DFT results

We ran PBE on the (100) surface of Sn2SSe (Pmn21) (4.1 Å film) and found that its ionization energy is 4.9 eV. When a neutral Zr vacancy in ZrO2 (P42/nmc) (24-atom cell, O-rich) is calculated with PBE (remark: doubtful: it includes the strain energy of another functional's geometry), the ΔE$_f$ is 5.4 eV.